compound, symmetry, system, theory, remark, result
F interstitial in amorphous In-Ga-Zn-O (In:Ga:Zn = 1:2:1), -, "site occupied as fluoride at defect charge -1, F lying 2.05 and 2.14 Å from two Zn cations and 2.38 Å from one In, electron chemical potential at the CBM, ½F2 reference state", HISS, a learned potential made the glass; not checked against measurements; one site in one model, "defect formation energy, q = -1 -3.91 eV"
OH-terminated a-WO3 (4.1 OH/nm²) as a model for tungsten native oxide, -, "reaction Hf(NMe2)4 → HfC8H24N4(H2)* (in which the surface's O-H bond parts, with what it took from the surface in brackets; Hf(NMe2)4 = tetrakis(dimethylamido)hafnium) at a full inhibitor layer of (dimethylamino)trimethylsilane (bound by SiMe3(NMe2) + H* → SiC3H9* + C2H7N; 2.7 per nm²), less one molecule per cell,, 1.46 nm² slab cell, gas phase at 10 Pa", transition-state theory on rev-vdW-DF2//r2SCAN+rVV10, not checked against measurements; an unconfirmed saddle; one patch of a glass that a learned potential made; with estimated vibrations, "Arrhenius activation energy for reaction from the adsorbed state (250 °C) 1.40 eV; log10 k_fwd (k_fwd in s⁻¹, adsorbed reactant) at 250 °C -3.9; base-10 logarithm of the reverse rate coefficient in s⁻¹ at 250 °C 4.7; log10 of the forward rate per site in s⁻¹ at 250 °C, ignoring the reverse reaction -13.8"
pristine Ru(0001), -, "reaction RuO4 → RuO3* + O* at a full inhibitor layer of 1,2,4-triazole (bound by triazole → C2H3N3*; 3.8 per nm²), 1.57 nm² slab cell, gas phase at 10 Pa", transition-state theory on r2SCAN+rVV10, "not checked against measurements; no saddle was found; the product can fall back, so it assumes a further step that takes 1 s; the products lie above the transition state; with estimated vibrations", "log10(net TOF / s⁻¹) at 150 °C, without competing reactions -3.5; log10(net TOF / s⁻¹) at 250 °C, without competing reactions -2.9; log10(net TOF / s⁻¹) at 350 °C, without competing reactions -2.4"
dissociative electron attachment to gas-phase ZrI3 yielding ZrI2⁻ + I, -, -, CCSD(T)//ωB97X-D3(BJ), "not checked against measurements; includes a large, rough spin-orbit shift; a ground state's spin is unsure", thermodynamic energy threshold E_thr at 0 K 1.99 eV
an isolated pair of neutral F and Ta atoms, -, "lowest electronic state found, head-on collision, by centre-of-mass energy", scalar-relativistic r2SCAN, not checked against measurements, r_min at 300 eV 0.692 Å; r_min at 1000 eV 0.4921 Å; r_min at 3000 eV 0.3366 Å
Si-I, -, "O–Au defect pair (O(i)–Au(Si)), charge 0, spin 1/2, about Cs symmetry, nucleus: Si with 4 Si at 2.36 Å, 3.83 Å from the atom with the most spin, mean of 2 alike", PBEsol on HSE06 geometries, the isotropic part lacks core polarization, ²⁹Si isotropic hyperfine coupling constant -21.5 MHz; silicon-29 dipolar hyperfine coupling constant (A∥ − A_iso)/2 -4.20 MHz
Cl on S's site in free-standing monolayer 2H-MoS2, -, -, dielectric-dependent range-separated hybrid r2SCAN, such values missed their lab check, (+/0) thermodynamic transition level above the valence band edge 1.67 eV; (+/0) thermodynamic transition level below the conduction band edge 1.08 eV; vacuum-referenced (+1/0) charge transition level -4.99 eV; (0/-) thermodynamic transition level above the valence band edge 2.61 eV; (0/-) thermodynamic transition level below the conduction band edge 0.15 eV; vacuum-referenced (0/-1) charge transition level -4.05 eV
V2Al5Ge5, Cmcm, "r2SCAN structure, axes a < c < b", r2SCAN+SOC, -, "ρλ along the a axis at constant λ 41.2 ×10⁻¹⁶ Ω m²; b-axis ρ₀λ figure of merit in the constant-mean-free-path approximation 28.5 ×10⁻¹⁶ Ω m²; resistivity–mean free path product for transport along c, constant-λ approximation 24.1 ×10⁻¹⁶ Ω m²; resistivity-mean free path product ρλ in the constant-λ approximation (from the orientationally averaged conductivity) 29.7 ×10⁻¹⁶ Ω m²"
Al impurity at the bcc-Mo Σ19(116)[1-10] STGB, -, area per solute atom of 0.61 nm², r²SCAN, only its sign was checked against measurements, "solute-induced change in the work of separation per solute atom in the Rice-Wang model, lowest-energy site on either fracture surface (negative = embrittling) -0.58 eV; change in the Griffith work of interfacial separation due to the solute (most stable site on either fracture surface) -0.15 J m⁻²"
ZnTe, F-43m, Fe on Zn's site, DD-RSH-CAM, -, "closest iron–tellurium distance, charge state 0 2.69 Å; iron displacement from the lattice site in the 0 charge state 0.04 Å"
amorphous InGaZnO4, -, "O atom (neighbours Ga at 1.85 Å (which has 4 O), In at 2.12 Å (5 O), In at 2.15 Å (5 O); 3.6 Å from the defect) at an O vacancy (charge 0; the missing O was bonded to 3 In and 1 Ga; nearest metals Ga at 1.4 Å, In at 1.9 Å, In at 2.2 Å, In at 2.6 Å and Ga at 3.4 Å)", LAK on r2SCAN geometries, such values missed their lab check; a learned potential made the glass, ¹⁷O NMR quadrupolar coupling parameter C_Q 4.13 MHz; quadrupolar asymmetry 0.45
amorphous In-Ga oxide (In:Ga = 1:5), -, "O atom (neighbours Ga at 1.87 Å (which has 4 O), Ga at 2.01 Å (5 O), Ga at 2.09 Å (5 O), In at 2.34 Å (6 O); 2.43 Å from the defect) at interstitial H (charge -1; as H on metal; nearest metals Ga at 1.7 Å, In at 2.3 Å, Ga at 2.5 Å, In at 2.8 Å and In at 3.1 Å)", r2SCAN ΔSCF, "not checked against measurements; a learned potential made the glass; usually not the lowest form at this charge; without the cell's charged background, about 0.2 eV higher per unit of positive charge", "EB(O 1s) − ⟨EB(O 1s, defect-free film)⟩ -0.40 eV"
Pd on W's site in free-standing monolayer 2H-WSe2, -, -, HSE06, "the spin is unsure; may be a broken-symmetry spin state; such sites, shapes and spins missed their lab check", net spin magnetic moment (q = 0) 0.0 μ_B
amorphous Si3N4 with surface densities of 4.3 NH2 and 4.3 NH per nm², -, "reaction RuO4 → RuO4* (in which the surface's Si-N bond parts) at a full inhibitor layer of butylamine (bound by BuNH2 → C4H11N*; 1.7 per nm²), surface cell area 1.16 nm²", r2SCAN+rVV10, "not checked against measurements; from a constrained structure, not a true saddle; its edge-sharing tetrahedra may be unusually reactive; one patch of a glass that a learned potential made; the slab has a lower form", "transition-state energy referenced to the reactants at infinite separation 3.03 eV; transition-state energy difference between the inhibited and uninhibited surfaces (inhibited − uninhibited, each at its best site) 2.63 eV"
the reaction TiCpCl3* + Al(CH3)2Cl* → TiCpCl2* + Al(CH3)2Cl2* on Al-terminated Al3Ti(110), -, -, RPBE//rev-vdW-DF2, "an adsorbate has partly split; only an estimate, as no saddle converged", activation barrier with respect to the separately adsorbed reactants 0.24 eV
bare Si(001)-2×1 surface, -, "reaction SiHCl3(g) → SiCl3* + H* (dissociative adsorption; SiCl3 goes to the Ge atom and H to the Si atom) at the two atoms of one dimer (bare Si and bare Ge), 2.36 nm² supercell", rev-vdW-DF2//r2SCAN+rVV10, not checked against measurements, "energy of adsorption before reaction, with negative values for bound states -0.40 eV; energy of the product relative to the separated reactants -1.91 eV"
isolated neutral O–Co diatomic system, -, "lowest-energy electronic solution found, head-on encounter, energy as ECM", scalar-relativistic ωB97M-V, not checked against measurements, r_min at 1000 eV 0.3795 Å; r_min at 3000 eV 0.2363 Å
dissociative ionization of gas-phase SnBrI3 by electron impact to give SnI3⁺ + Br + 2e⁻, -, -, r2SCAN-D4//ωB97X-D3(BJ), not checked against measurements, thermodynamic energy threshold E_thr at 0 K 10.57 eV
amorphous Al2O3 with 7.2 F per nm², -, "Cl atom (in Cl3Hf; bonded to Hf; Cl-Hf 2.33 Å) of reacted HfCl4 (split into Cl3Hf (on F and O) and Cl (on Al)), coverage 0.90 per nm²", r2SCAN ΔSCF on r2SCAN+rVV10 geometries, "its lab check passed, but had no case like this; one small patch, and a learned potential made the glass; the surface is metastable, as it has a lower form; other products may be lower", "Cl 2p3/2 binding energy (referenced to the vacuum level of the adsorbate-free surface, calibrated to one measured line) 205.33 eV"
amorphous In-Ga-Zn oxide (In:Ga:Zn = 10:1:1), -, "O atom (bonded to 4 In at 2.11 to 2.30 Å) (the lower in coupling of 2 such), defect-free, quenched sample 3", r²SCAN, such values missed their lab check; a learned potential made the glass, ¹⁷O NMR quadrupolar coupling parameter C_Q 1.23 MHz; quadrupolar asymmetry 0.84
second transition state in the aqueous cleavage of the Zr-N bond of ZrF3-NHZr(OH)3 (a cluster model of the oxidised surface of a nitride of Zr) by H2O2 (keeping its O-O bond), -, "3 further explicit waters, etchant at 1 mol/L, a path on which the metal first binds the new group; at this point: H transfer", B3LYP-D4/C-PCM, -, interatomic distance r(Zr-N) for the bond to the departing group 2.318 Å; modulus of the imaginary frequency ωi 424 1/cm
zinc blende CdTe, -, Sn substituting for Te (Sn(Te)), r2SCAN+rVV10, this charge state isn't settled, Bader charge on Sn for defect charge state q = 0 -0.09 e
bare Ir(111) surface, -, "S atom (bonded to C) of intact adsorbed COS, areal coverage of 0.98 per square nanometer", r2SCAN ΔSCF on r2SCAN+rVV10 geometries, "its lab check passed, but had no case like this; at best metastable, as a reacted form is lower", "EB(S 2p3/2) (EF = 0, calibrated to one experimental line) 161.89 eV"
dissociative electron attachment to gas-phase SnCl3(NC4H8) yielding SnCl2(NC4H8)⁻ + Cl, -, ligand: pyrrolidino, ωB97M-V//ωB97X-D3(BJ), not checked against measurements, thermodynamic energy threshold E_thr at 0 K 0.16 eV